{"compound": "Ge4Se3S", "space_group": "P-1", "system": "Ca on Ge's site, an ordered alloy, on the 2i site with 1 S + 2 Se neighbours at a mean 2.53 Å", "method": "DD-RSH-CAM", "dNN(Ca–S) at q = 0 [Å]": 2.82, "calcium displacement from the lattice site in the 0 charge state [Å]": 0.47}